DFT results

Formula & System & Theory & Remark & Core-level Hf 4f7/2 binding-energy shift (relative to the substrate's own line) [eV] & Initial-state part of the Hf 4f7/2 shift (relative to the substrate's own line) [eV] & Final-state (screening) part of the Hf 4f7/2 shift (relative to the substrate's own line) [eV] \\
\hline
a-HfO2 functionalized with OH at 6.7 groups/nm² & surface Hf atom (bonded to 5 O, and to O of the adsorbate; 3.1 Å below the adsorbate-free surface's top heavy atom) beside reacted CO2 (turned into CHO3 (with OH from the slab, on Hf)), surface coverage 0.84 nm⁻² & r²SCAN ΔSCF on r²SCAN+rVV10 geometries & its lab check passed, but had no case like this; one small patch, and a learned potential made the glass; other products may be lower; less sure for a transition metal in a compound & 0.48 & 0.35 & 0.13 \\